Formula & Space group & Functional & Pugh's ratio B/G & v$_{l}$ [km s⁻¹] & Shear sound velocity [km s⁻¹] & Average speed of sound [km s⁻¹] & Characteristic Debye temperature Θ [K] & Minimum lattice contribution to the thermal conductivity [W/(m·K)] & observed \\
\hline
Ga2O3 & R-3 & r2SCAN & 2.03 & 7.15 & 3.90 & 4.35 & 599 & 1.8 & Ga2O3 (C2/m): Debye temperature 738 K \\